First-principles data

With PBEsol, we obtain for Ag2Sc2S3Se (C2) (+1% equibiaxial strain in (001)) a volume of 24.1 Å³ per atom.

With r²SCAN, we obtain for ordered Ga0.25Al0.75As (P-4m2) a lowest optical phonon at the zone centre (negative if imaginary) of 78.53 cm⁻¹, a mean lattice thermal conductivity at 300 K of 47.46 W/(m K), a lattice thermal conductivity across the c axis at 300 K of 50.83 W/(m K), a lattice thermal conductivity along the c axis at 300 K of 40.72 W/(m K) and a mean lattice thermal conductivity at 300 K with a single isotope of each element of 47.97 W/(m K).